Simulation summary

According to MS2, SnMnAgTlI6 in R3 has a mean electron mass of 0.74 electron masses.
At the r2SCAN meta-GGA level, Y3O4Br in P4/mmm shows a mean electron mass of 0.45 electron masses.
According to HLE17, HgPbBaO2Br2 in Cm has a mean electron mass of 1.00 electron masses.
At the optB88-vdW level, GeCO4 in I-4 shows a mean electron mass of 0.64 electron masses.
According to DFT-LDA, C4H4O2 in P2_1 has a mean electron mass of 1.86 electron masses.
According to r2SCAN meta-GGA, MgGeZn4O6 in P3 has a mean electron mass of 0.57 electron masses.
According to DFT (PBEsol), Li3AsO4 in P-43n (+3% biaxial strain in (001), no Poisson relaxation) has a mean electron mass of 0.55 electron masses.
According to vdW-DF3-opt1, ZrMgN2 in P3m1 has a mean electron mass of 0.82 electron masses.
According to MS2, Pb3CdSSe3 in Immm (ordered Imm2 structure with 42% unlike-atom pairs) (remark: doubtful: the gap is so narrow that the bands may be inverted) has a mean electron mass of 0.26 electron masses.
According to DFT-LDA, AlCdAsTe in R3m has a mean electron mass of 0.06 electron masses.
According to DFT (PBEsol), Sn3Hg2Pb3S8 in Cm (remark: doubtful: the gap is so narrow that the bands may be inverted) has a mean electron mass of 0.18 electron masses.
At the r2SCAN+rVV10 level, Cs4Au2PBi in Amm2 shows a mean electron mass of 0.45 electron masses.